Calculations on BaAu2NbS4 in P-1 with r2SCAN yield an atomic volume of 26.0 Å³/atom.